At the r²SCAN level, tetragonal Pt7SnP2 [I4/mmm, #139] shows a 5d orbital population per Pt atom (occupied states) of 8.9, an E_F-referenced center of mass of the occupied Pt 5d partial DOS of -4.10 eV, a 5s orbital population per Sn atom (occupied states) of 1.4, an E_F-referenced center of mass of the occupied Sn 5s partial DOS of -8.52 eV, a 5p orbital population per Sn atom (occupied states) of 2.6 and an E_F-referenced center of mass of the occupied Sn 5p partial DOS of -5.45 eV. According to r2SCAN+rVV10, rhombohedral K8HBr3Cl4 [R-3m, #166] has a 3p orbital population per Cl atom (occupied states) of 5.8 and an occupied Cl 3p band center relative to the valence band maximum of -2.53 eV. At the r2SCAN+U level, cubic CaCu3Cr2Sb2O12 [Pn-3, #201] shows a 5p orbital population per Sb atom (occupied states) of 1.1, an occupied Sb 5p band center relative to the valence band maximum of -5.90 eV, a 2p orbital population per O atom (occupied states) of 5.1 and an occupied O 2p band center relative to the valence band maximum of -3.60 eV. According to r²SCAN, trigonal Ca2Pd12As7 [P-3, #147] has a 4d orbital population per Pd atom (occupied states) of 9.2, an E_F-referenced center of mass of the occupied Pd 4d partial DOS of -3.43 eV, a 4s orbital population per As atom (occupied states) of 1.6, an E_F-referenced center of mass of the occupied As 4s partial DOS of -11.98 eV, a 4p orbital population per As atom (occupied states) of 3.7 and an E_F-referenced center of mass of the occupied As 4p partial DOS of -4.41 eV.